Crystal, System, Theory, Remark, Result
Si(110) surface with all other sites capped by H, "band of the symmetric Ge-H stretch of GeH3 bonded to Ge (one mode per cell) at the reacting site before the step GeH3* → GeH* + H2(g) (at two bonded surface atoms (Ge-GeH3 and Ge-H)), in-plane cell area of 1.3 nm²", r²SCAN+rVV10, -, harmonic wavenumber 2114 cm-1; anharmonic wavenumber (Morse estimate) 2036 cm-1; harmonic wavenumber with D in place of H 1499 cm-1
low-cristobalite SiO₂(101) (single-silanol coverage: 4.9 nm⁻²), "band of the bend of CH bonded to two C and Hf (the 6th highest in wavenumber of 6 such; 3 modes per cell) at the reacting site after the step O-Hf(C5H5)(NMe2)2* → O-HfH(C5H5)(NMe2)* + MeN=CH2 (earlier: HfCp(NMe2)3 binds at O-H and loses NMe2 as HNMe2), in-plane cell area of 1.6 nm²", r²SCAN+rVV10, such values missed their lab check in r2SCAN+rVV10; the product may have lower forms, harmonic wavenumber (intensity-weighted mean) 827 cm-1; harmonic wavenumber with D in place of H 641 cm-1